First-principles data

DD-PBE0 run on ε-indium(III) sulfide finished: calculated widest gap near the Fermi level = 1.092 eV, calculated gap between filled and empty levels = 1.092 eV; vs experiment: In2S3 (β, I41/amd): band gap = 2.0 eV
PBEsol run on cubic Rh3Pt [#221], neutral Rh vacancy (VRh), Pt-rich environment, 32 atoms per supercell finished: formation energy = 1.64 eV